DFT results

| Compound | Space group | Theory | Result |
|---|---|---|---|
| ZrCuAuAl | P6_3mc | r²SCAN | density of states at the Fermi energy including spin-orbit interaction 0.45 per eV per atom |
| Sr6RhPt2 | P-31m | r²SCAN | electric field gradient (EFG) Vzz at strontium nuclei -5.16 ×10²¹ V/m²; Sr quadrupolar asymmetry parameter ηQ 0.99; magnitude of CQ(Sr) 38.1 MHz; maximum strontium nuclear quadrupole resonance (NQR) frequency 5.81 MHz |
| FeNi6Pt2 | C2/m | r²SCAN | Fe 3d partial density of states at the Fermi level per eV per Fe atom 0.30; Ni 3d partial density of states at the Fermi level per eV per Ni atom 0.93; Pt 5d partial density of states at the Fermi level per eV per Pt atom 0.56 |
| La2PdCuAs2O2 | P-4m2 | r²SCAN | hyperbolic spectral bandwidth Δ(ħω) 1.19 eV; mean interband ε″ (800–2500 nm) 5.3 |